Computed values

We ran HSE06 on r2SCAN geometries on Ti_i at the interstitial-type Frank partial in elemental silicon [Fd-3m] (Burgers vector 1/3⟨111⟩, line along ⟨110⟩, fault plane (111), core structure: 5/7 ring, with every atom fourfold, one defect per 15.4 Å of line) (remark: the same calculation in r2SCAN missed its lab check) and found that its E_b to the dislocation (q = +1, E_b > 0 attractive) is 0.55 eV and its E_b to the dislocation (q = 0, E_b > 0 attractive) is 0.96 eV.